Simulation summary

With BEEF-vdW, we obtain for TiPtS2Se2 in P-3m1 (at 4.5 GPa) a density of states within about 0.2 eV of the Fermi level of 0.224 states/eV per atom.

Calculations on rhombohedral potassium metaniobate in R3m ((10-10) biaxial strain, ε = -0.5%) with PET-OMat-S (machine-learned potential) yield an energy relative to the unstrained cell of 0.151 meV/atom and a mean in-plane stress, positive in tension of -0.194 GPa.

With MS0, we obtain for HgMn₄SeTe₄ in I-4 (remark: not the ground state) a net magnetic moment of 2.00 μB per atom.

Calculations on Zn₄Mg₄S₅Se₃ in R3m with PET-OMAD-S (machine-learned potential) yield a lowest optical phonon at the zone centre (negative if imaginary) of 24.75 cm⁻¹, a mean lattice thermal conductivity at 300 K of 8.271 W/(m K), a lattice thermal conductivity across the c axis at 300 K of 9.878 W/(m K), a lattice thermal conductivity along the c axis at 300 K of 5.057 W/(m K) and a mean lattice thermal conductivity at 300 K with a single isotope of each element of 8.624 W/(m K).

With GGA-PBEsol, we obtain for Ba2CaSe3 in P-3m1 a formation energy of -2.03 eV per atom.

With DFT-LDA, we obtain for TiIn intermetallic in P4/mmm a density of states within about 0.2 eV of the Fermi level of 0.809 states/eV per atom and a mean Fermi velocity of 3.611 10⁵ m/s.

Calculations on C₅P₄ in R3c with rVV10 yield a volume of 21.1 Å³ per atom.

Calculations on Zr2Al in I4/mmm (on the lattice of Ti2Al) with r²SCAN yield a density of states within about 0.2 eV of the Fermi level of 0.670 states/eV per atom, a mean Fermi velocity of 4.522 10⁵ m/s, a Drude plasma energy (mean over directions) of 5.061 eV, a Drude plasma energy (in the basal plane) of 5.700 eV, a Drude plasma energy (along c) of 3.444 eV and a resistivity times mean free path, ρλ (mean over directions) of 9.818 10⁻¹⁶ Ω m².

With DFT-LDA, we obtain for SiGeCl₄ in Pmn2₁ a highest zone-centre vibration of the computed cell of 607.8 cm⁻¹ and an energy of mixing from SiCl2 and GeCl2 in the Pnma structure of 1.798 meV/atom.

With TM, we obtain for TiHf4AlC2 in P-6m2 a formation energy of -0.63 eV per atom.

With MACE-MPA-0 (machine-learned potential), we obtain for TaW₃Si₂C₆ in P3m1 a lowest optical phonon at the zone centre (negative if imaginary) of -43.48 cm⁻¹.

With GGA-PBEsol, we obtain for Na₂HgS₂ (sodium mercury sulfide) in I4/mmm an elastic constant C11 of 43.74 GPa, an elastic constant C12 of 15.47 GPa, an elastic constant C13 of 7.44 GPa, an elastic constant C33 of 73.15 GPa and an elastic constant C44 of -7.02 GPa.